Simulation summary

## Cd3ZnTe4 (space group I-42m), Ce on Cd's site, site 2a at 0 0 0
r2SCAN+rVV10 with HSE06 band edges results
remark: further charges may be stable
unpaired electron number in the q = +1 state: 1

## ordered crystalline indium gallium zinc oxide, Sᵢ migration, doubly positive
HSE06 hybrid DFT results
migration barrier height along [0 1 0]: 1.52 eV

## rhombohedral lanthanum aluminium oxide, Sbᵢ migration, triply positive
HSE06 hybrid DFT results
three-dimensional migration energy: 1.75 eV

## CdI2-type magnesium diiodide, (0001) surface, I termination above Mg
r2SCAN+rVV10 results
E_surf: 0.10 J m⁻²

## A-site-ordered perovskite Ru₄Cu₃SrO₁₂, (110) surface, half a layer of O termination above 2 O and O
r2SCAN meta-GGA results
vacuum work function: 6.05 eV

## Bi₂GeS₄ (space group Pnma), (001) surface, 2 S termination above Ge
r2SCAN+rVV10 results
change in distance of the outermost S atoms from the slab midplane on relaxation: -0.22 angstrom

## BaSrZn2O2Se2 (space group P3m1), Al on Zn's site, site 1c at 2/3 1/3 0.77, in the growth that favours it most
r2SCAN with HSE06 band edges results
formation energy (E_F = E_g/2): 2.02 eV

## monoclinic yttrium sesquioxide, O vacancy (V_O), site 4i at 0.03 0 0.66
r2SCAN with HSE06 band edges results
remark: further charges may be stable
(+/2+) defect level above the top of the valence band: 3.69 eV
(+/2+) defect level below the bottom of the conduction band: 1.91 eV
(0/+) defect level above the top of the valence band: 4.37 eV
(0/+) defect level below the bottom of the conduction band: 1.24 eV
(-/0) defect level above the top of the valence band: 5.12 eV
(-/0) defect level below the bottom of the conduction band: 0.49 eV

## Ge₃TeSe₂ (space group P3m1), (101̄0) surface, half a layer of GeSe termination above GeTe and, on the other side, half a layer of GeSe termination above GeSe
r2SCAN+rVV10 results
γ_avg: 0.49 J m⁻²
mean direction-averaged surface stress (tensile positive): 0.3 N/m

## NH4NaSO4·2H2O (space group P212121), (001) surface, ending in H over H and 2 O, from the bulk band edges
r2SCAN+rVV10 results
ionization potential (IP): 7.05 eV

## indium sesquiselenide (space group Imm2), Se-on-In antisite (Se_In)
HSE06 hybrid DFT results
(0/+) defect level above the top of the valence band: 0.17 eV
(0/+) defect level below the bottom of the conduction band: 0.96 eV
(-/0) defect level above the top of the valence band: 0.36 eV
(-/0) defect level below the bottom of the conduction band: 0.78 eV

## CaBi2O4 (space group C2/c), (10-1) surface, ending in O over O and Ca2Bi2, from the bulk band edges
HSE06 hybrid DFT results
ionization potential (IP): 5.63 eV

## BeCdTe₂ (space group I4̄2d), Cd-on-Te antisite (Cd_Te), in the growth that favours it most
r2SCAN+rVV10 with HSE06 band edges results
defect formation energy of the -4 charge state for E_F at the valence band edge: 13.13 eV

## β-Si3N4 (space group P63/m), C on Si's site next to a vacancy of Si
HSE06 hybrid DFT results
remark: the host may rearrange around C_Si–v_Si(-2); C_Si–v_Si can rearrange into a lower defect
metastable (3-/2-) defect level above the top of the valence band: 3.63 eV
metastable (3-/2-) defect level below the bottom of the conduction band: 2.14 eV

## Zn₀.₁₂₅Mg₀.₈₇₅Al₂O₄ (space group Fd3̄m), disordered solid solution
HSE06 hybrid DFT results
calculated band gap: 6.94 eV

## ReLi₅O₆ (space group C2/m), Tb substituting for Li (Tb_Li), site 4g at 0 0.32 0, in the growth that favours it most
r2SCAN with HSE06 band edges results
remark: further charges may be stable
defect formation energy of the +2 charge state for E_F at the valence band edge: -4.95 eV
defect formation energy of the +1 charge state for E_F at the valence band edge: -2.46 eV